Calculated properties

Within PBEsol on HSE06 geometries, Hg on Al's site in wurtzite AlN [P63mc] (charge 0, spin 1/2, about C3v symmetry, nucleus: Hg with 4 N at 2.16 to 2.27 Å, part of the defect, 2.27 Å from the atom with the most spin) (remark: the isotropic part lacks core polarization) is found to have an isotropic ¹⁹⁹Hg hyperfine coupling a of -279 MHz and an axial ¹⁹⁹Hg hyperfine coupling b (A∥ = a + 2b) of 116 MHz.